amorphous Si₀.₅₅Y₀.₂₃Sr₀.₂₂O₀.₉₂₁N₀.₄₉₆ was studied in r²SCAN (remark: a learned potential made the glass), where its formation energy per atom equals -2.545 eV/atom.

Within r²SCAN, amorphous Si79Al14La7 oxide (remark: a learned potential made the glass) is found to have a formation energy per atom of -2.988 eV/atom.

amorphous Si₀.₅₉Sc₀.₂₄Ta₀.₁₂Sr₀.₀₅O₁.₆₇₂N₀.₁₄₅ was studied in r²SCAN (remark: a learned potential made the glass), where its formation energy per atom equals -2.932 eV/atom.

Within r²SCAN, amorphous Si₀.₉₃Al₀.₀₇O₁.₇₉₃N₀.₁₁₄ (remark: a learned potential made the glass) is found to have a formation energy per atom of -2.770 eV/atom.

Within r²SCAN, amorphous 69.6SiO₂·24.2Al₂O₃·6.2TiO₂ (remark: a learned potential made the glass) is found to have a formation energy per atom of -2.980 eV/atom.

Within r²SCAN, amorphous Si₀.₆₄Ta₀.₂₇Ti₀.₀₉O₁.₅N₀.₄₂₃ (remark: a learned potential made the glass) is found to have a formation energy per atom of -2.448 eV/atom.

amorphous Si56Al44 oxide was studied in r²SCAN (remark: a learned potential made the glass), where its formation energy per atom equals -2.969 eV/atom.

amorphous 76.5SiO₂·20.4Al₂O₃·3.1La₂O₃ was studied in r²SCAN (remark: a learned potential made the glass), where its formation energy per atom equals -3.000 eV/atom.

amorphous 76SiO₂·17Al₂O₃·7TiO₂ was studied in r²SCAN (remark: a learned potential made the glass), where its formation energy per atom equals -2.965 eV/atom.

amorphous Si₁₅Te₃₂.₃Se₅₂.₇ was studied in r²SCAN+D3 (remark: a learned potential made the glass), where its formation energy per atom equals -0.115 eV/atom.

amorphous 84.9SiO₂·4.3Y₂O₃·7.5SrO·3.2Al₂O₃ was studied in r²SCAN (remark: a learned potential made the glass), where its formation energy per atom equals -3.007 eV/atom.

Within r²SCAN+D3, amorphous Ge₁₆Si₉As₂₂Se₃₂.₉S₂₀.₁ (remark: a learned potential made the glass) is found to have a formation energy per atom of -0.205 eV/atom.

Within r²SCAN, amorphous 84.8SiO₂·4.3Al₂O₃·4.3La₂O₃·6.5TiO₂ (remark: a learned potential made the glass) is found to have a formation energy per atom of -3.011 eV/atom.

amorphous Si81Ta12Ti7 oxide was studied in r²SCAN (remark: a learned potential made the glass), where its formation energy per atom equals -2.942 eV/atom.

Within r²SCAN, amorphous 56.2Al₂O₃·43.8SiO₂ (remark: a learned potential made the glass) is found to have a formation energy per atom of -3.046 eV/atom.

amorphous Si₇Sb₂₅Te₁₂.₉Se₅₅.₁ was studied in r²SCAN+D3 (remark: a learned potential made the glass), where its formation energy per atom equals -0.175 eV/atom.

amorphous Si₀.₄₄Y₀.₃₁Sc₀.₂₅O₁.₂₃N₀.₃₂₇ was studied in r²SCAN (remark: a learned potential made the glass), where its formation energy per atom equals -2.976 eV/atom.

Within r²SCAN, amorphous Si93Mg7 oxide (remark: a learned potential made the glass) is found to have a formation energy per atom of -2.902 eV/atom.

amorphous Ge37Ga13Se41.5S8.5 was studied in r²SCAN+D3 (remark: a learned potential made the glass), where its formation energy per atom equals -0.252 eV/atom.

amorphous Si₀.₄₉Y₀.₄₂Ti₀.₀₉O₁.₄₃₉N₀.₂₃₄ was studied in r²SCAN (remark: a learned potential made the glass), where its formation energy per atom equals -3.041 eV/atom.

amorphous 56SiO₂·32.1SrO·8.3TiO₂·3.6Ta₂O₅ was studied in r²SCAN (remark: a learned potential made the glass), where its formation energy per atom equals -3.090 eV/atom.

Within r²SCAN, amorphous 85.1SiO₂·14.9Sc₂O₃ (remark: a learned potential made the glass) is found to have a formation energy per atom of -3.076 eV/atom.

Within r²SCAN, amorphous 29.4Ta₂O₅·52.9SiO₂·17.6Sc₂O₃ (remark: a learned potential made the glass) is found to have a formation energy per atom of -3.091 eV/atom.

amorphous Si91Ti9 oxide was studied in r²SCAN (remark: a learned potential made the glass), where its formation energy per atom equals -2.926 eV/atom.